DFT results

Formula, Symmetry, Functional, Remark, Formation energy [eV/atom], observed
orthorhombic SnGe2N4, Imma, PBE, -, 0.20, -
FeSeO4, Cmcm, PBEsol, not the ground state, -0.91, -
monoclinic Ta2I, C2/m, r2SCAN, -, 0.50, -
rhombohedral SnSiO3, R32, SevenNet-0 (machine-learned potential), -, -1.71, -
trigonal Ti3W3Al2C4, P3m1, revPBE, doubtful: it includes the strain energy of another functional's geometry, -0.43, -
rhombohedral Au3Cu3Sn2, R-3m, PBEsol, doubtful: it includes the strain energy of another functional's geometry, 0.02, -
orthorhombic ordered In0.6Al0.4Sb, Imm2, PBEsol, -, -0.08, -
Li2PbO3, Cmc21, LDA, doubtful: it includes the strain energy of another functional's geometry, -1.63, -
orthorhombic YSc3InN5, Cmcm, revPBE, doubtful: it includes the strain energy of another functional's geometry, -1.42, -
B20 RuGe, -, PET-MAD-S 1.6 (machine-learned potential), -, -0.27, -
Z-phase NbCrN, -, MACE-MPA-0 (machine-learned potential), -, -0.76, -
orthorhombic Pb2ScTaO6, Amm2, PBEsol, -, -2.41, -
hexagonal MgCo6Ga6, P6/mmm, PBE, doubtful: it includes the strain energy of another functional's geometry, -0.18, -
rhombohedral Pb2HfTiO6, R3m, r2SCAN, doubtful: it includes the strain energy of another functional's geometry, -2.73, -
NbN, Fm-3m, PBE, -, -0.99, "NbN (phase not stated): formation enthalpy -59 kcal/mol, or -1.28 eV/atom (298 K)"
cubic GaTe, F-43m, rev-vdW-DF2, -, -0.02, "GaTe (C2/m): formation enthalpy -78.8 kJ/mol (298 K, calorimetry)"
trigonal AlBN2, P3m1, r2SCAN+rVV10, -, -1.21, -
tetragonal ZrNbO4, P-4m2, PBEsol, -, -2.99, -
tetragonal BaPbHf2S6, P4/mmm, PBEsol, -, -1.41, -
orthorhombic In2GaP3, Imm2, PBE, -, -0.33, -
monoclinic CuP2SbSe6, C2, PBE+D3(BJ), -, -0.10, -
orthorhombic NbMoO5, Amm2, r2SCAN, doubtful: it includes the strain energy of another functional's geometry, -2.49, -
tetragonal BaAl2PbO6, P4/mmm, PBE, doubtful: it includes the strain energy of another functional's geometry, -2.10, -
monoclinic ordered PdTe0.5Se1.5, Pc, rev-vdW-DF2, -, -0.25, -
InGaP2, P3m1, PBEsol, doubtful: it includes the strain energy of another functional's geometry, -0.27, -
orthorhombic ordered Ta0.4Nb0.6N, Amm2, PBE, -, -1.17, -
hexagonal Mn2As, P-62m, optB86b-vdW, doubtful: it includes the strain energy of another functional's geometry, -0.12, -
rhombohedral GaAlPSb, R3m, PBEsol, -, -0.25, -
HfZrGeSnO8, I-4, SevenNet-0+D3(BJ) (machine-learned potential), -, -2.64, -
hexagonal ordered In0.5Ga0.5Se, P-6m2, LDA, -, -0.49, -
monoclinic HfRuN, Pm, r2SCAN, -, -0.66, -
LaBi2O4Br, P4/mmm, PBE, -, -1.99, -